PBEsol ΔSCF on r²SCAN+rVV10 geometries predicts that a surface Ga atom (bonded to 3 N, and to C of the adsorbate; 0.1 Å below the adsorbate-free surface's top heavy atom) beside intact adsorbed acetylacetone (enol) on clean GaN(10-10) (at a coverage of 1.01/nm²) (remark: its lab check passed, but had no case like this; its calibration, in a metal, may not carry over; at best metastable, as a reacted form is lower) has a Ga 2p3/2 core-level binding energy (CLBE, from the surface's pre-adsorption vacuum level, aligned to one measured peak) of 1121.93 eV.